compound; space group; case; method; remark; result
CaMnRuGe2; No. 119; -; LDA; -; "DOS within ~0.2 eV of E_F 0.501 states/eV per atom; near-E_F spin polarization -6.09 %; maximum spin magnetic moment on a single atom 2.469 μ_B"
(010)-oriented Tl2HfSe3 surface; No. 11; 4.0 Å slab; r2SCAN; -; γ_surf 0.26 J m⁻²
(100)-oriented Ti2Au3 surface; No. 129; 6.7 Å slab; MACE-MPA-0 (machine-learned potential); -; γ_surf 1.52 J m⁻²
MoNi2Si3; Pmc21; neutral Ni-on-Si antisite (9-fold site), 24-atom cell; r2SCAN; -; "average outward displacement of the defect's nearest neighbors 0.003 angstrom; max. displacement of host atoms 0.291 angstrom"
X2-Y2SiO5; -; Pb-for-Y substitution (Pb_Y) (6-fold site), substituted fraction x = 1/8; MACE-MPA-0 (machine-learned potential); -; energy of substitution 7.02 eV
La2TaNbO8; No. 3; -; GW (G₀W₀@r²SCAN); -; "calculated max. energy gap near E_F 5.305 eV; calculated electronic gap between occupied and empty levels 5.305 eV"
Zr8Si; I4/mmm; (001) surface, 6.3 Å film; r2SCAN; -; "average distance from each atom to its closest neighbor 2.950 angstrom; vertical distance between the film's topmost and bottommost nuclei 4.359 angstrom; shortest interatomic distance d_min 2.891 angstrom"
NbS2Br2; -; Te-for-Br substitution (Te_Br) in a sheet, substituted fraction x = 1/12; MACE-MPA-0 (machine-learned potential); -; energy of substitution 1.53 eV
(010)-oriented HfZr3S6 surface; No. 12; 5.3 Å slab; SevenNet-l3i5 (machine-learned potential); -; γ_surf 0.52 J m⁻²
(110)-oriented Ca3LaGe2 surface; No. 26; 12.7 Å slab; HISS; -; DOS within ~0.2 eV of E_F 0.357 states/eV per atom
ZrGaAl2; P4/mmm; -; rSCAN; -; DOS within ~0.4 eV of E_F 0.420 states/eV per atom
NbSnS2Se2; No. 164; Al-for-Sn substitution (Al_Sn), substituted fraction x = 1/4; HSE06+D3(BJ); -; energy of substitution -1.63 eV
Sn2GeSi3C2; No. 6; -; PBEsol; -; ΔH_f 0.56 eV per atom
(11-20)-oriented CrIr surface; No. 187; 4.0 Å slab; r²SCAN+rVV10; doubtful: the cells may be in different spin or electronic states, so their differences needn't come from the stated change; work function Φ 4.15 eV
(100)-oriented Pb3Sn2S4Se surface; No. 107; 6.2 Å slab; PBEsol; doubtful: the cells may differ in a second way, such as a distortion that only some of them made, so their differences needn't come from the stated change; ionisation energy 4.08 eV
CaTiSb2; R3m; Ag substituting for Ca, 1 in 7; HSE06; -; DOS within ~0.4 eV of E_F 0.271 states/eV per atom
CuFeBr2I2; No. 1; Te-for-I substitution (Te_I) (site 1 of 2), substituted fraction x = 1/8; HSE06; -; "a-axis length 6.251 angstrom; lattice parameter b 6.257 angstrom; unit-cell parameter c 6.953 angstrom; mean dopant–neighbour distance over the 2 closest atoms 2.524 angstrom; per-atom volume change ΔV/V_0 -2.059 %"
Mn2CuCoSe4; No. 111; -; TM; doubtful; "DOS within ~0.4 eV of E_F 0.371 states/eV per atom; near-E_F spin polarization 91.72 %; maximum spin magnetic moment on a single atom 3.713 μ_B"
(100)-oriented CdSnZn2Te4 surface; No. 82; 13.0 Å slab; HISS+SOC; doubtful: the cells may differ in a second way, such as a distortion that only some of them made, so their differences needn't come from the stated change; ionisation energy 5.50 eV
Sc6MnAs2; P-62m; -; r²SCAN+rVV10; -; ΔH_f -0.75 eV per atom
KNaHgTe2; I-4m2; neutral Hg-on-Te antisite, 25-atom cell, from the pure elements; HSE06; doubtful: it includes the strain energy of another functional's geometry; energy of formation 1.26 eV
(100)-oriented SrRh2SiAs surface; No. 107; 4.1 Å slab; PBEsol; -; calculated energy band gap 0.00 eV
KTl4Br5; Immm; S substituting for Br (site 1 of 3), 1 in 15; LDA; -; "calculated max. energy gap near E_F 1.637 eV; calculated electronic gap between occupied and empty levels 0.000 eV"
ZrNb3Al2C2; No. 156; N-for-C substitution (N_C) (next to 3 Nb and 3 Zr), substituted fraction x = 1/8; PBEsol; -; DOS within ~0.4 eV of E_F 0.375 states/eV per atom
WPd12; No. 204; -; PBEsol; -; wavenumber of the lowest-lying optical phonon at the Brillouin zone centre (negative if imaginary) 81.34 cm-1
L12 Ni3Al; -; Li-for-Ni substitution (Li_Ni), substituted fraction x = 1/24; PBEsol; -; "DOS within ~0.4 eV of E_F 0.980 states/eV per atom; near-E_F spin polarization -17.16 %; total spin magnetic moment of the cell 3.733 μ_B; maximum spin magnetic moment on a single atom 0.207 μ_B"
Fe4Zn3; I4/mmm; (001) surface, 10.0 Å film; BEEF-vdW; doubtful: it includes the strain energy of another functional's geometry; γ_surf 0.86 J m⁻²
(110)-oriented RuRh4Al5 surface; No. 123; 8.4 Å slab; HSE06; -; DOS within ~0.2 eV of E_F 0.306 states/eV per atom
CdGePAs; No. 9; Ag-for-Cd substitution (Ag_Cd), Ag doping level: 12.5%; HSE06; -; "calculated max. energy gap near E_F 0.904 eV; calculated electronic gap between occupied and empty levels 0.000 eV"
RuSn8; No. 189; -; HSE06; -; ΔH_f 0.03 eV per atom
CuInSn; No. 166; -; PET-OMat-S (machine-learned potential); -; "Voigt–Reuss–Hill shear modulus 21.17 GPa; VRH Young's modulus 56.37 GPa; C11 81.38 GPa; C12 42.57 GPa; C13 42.69 GPa; C33 82.48 GPa"
(11-20)-oriented K3LaBr6 surface; No. 148; 12.4 Å slab; rev-vdW-DF2; -; electron affinity 2.80 eV